First-principles data

Compound	Space group	System	Method	Remark	Substitution energy [eV]
osmium chloride (OsCl4)	Cmmm	vanadium replacing osmium, 1 out of 6	r2SCAN+rVV10	-	-3.89
intermetallic MgAu5Al	P4/mmm	indium replacing gold (In_Au) (12-fold site), 1 out of 20	r²SCAN	-	0.20
Sb6S2Te7	C2/m	iodine replacing tellurium (I_Te) (site 2 of 4), 1 out of 21	BEEF-vdW	doubtful: it includes the strain energy of another functional's geometry	-0.29
intermetallic Mg2Pt	I4/mcm	thallium replacing magnesium (Tl_Mg), 1 out of 16	SevenNet-0 (machine-learned potential)	-	0.95
intermetallic NbRh2Pd	P4/mmm	zinc replacing palladium (Zn_Pd), 1 out of 8	PET-MAD-S 1.6 (machine-learned potential)	-	0.02
intermetallic PdAu2Zn5	C2/m	indium replacing palladium (In_Pd), 1 out of 4	HSE	-	2.08
ordered ScAs0.5Sb0.5	R-3m	tin replacing antimony (Sn_Sb), 1 out of 7	PET-MAD-S 1.6 (machine-learned potential)	-	1.41
InGa3N4	P3m1	Sn substituting for Ga (site 3 of 6), 1 in 18	DFT-LDA	doubtful: it includes the strain energy of another functional's geometry	2.33